{"compound": "Si-II", "method": "SCC-DFTB (tight binding)", "N(E) within ~0.2 eV of E_F [states/eV per atom]": 0.405, "mean Fermi speed [10⁵ m/s]": 10.79}
{"compound": "V2RuFe", "space_group": "P4/mmm", "system": "(110) surface, 6.2 Å film", "method": "PBEsol", "N(E) within ~0.2 eV of E_F [states/eV per atom]": 1.071, "spin polarization near the Fermi level [%]": 11.66}
{"compound": "NbSe2", "space_group": "P63/mmc, No. 194", "system": "nanosheet, 1-layer", "method": "PBE+D3(BJ)", "N(E) within ~0.2 eV of E_F [states/eV per atom]": 0.884}
{"compound": "CoNiSi4", "space_group": "P4/mmm, No. 123", "system": "(101)-oriented surface, 12.3 Å slab", "method": "LDA", "N(E) within ~0.2 eV of E_F [states/eV per atom]": 0.257}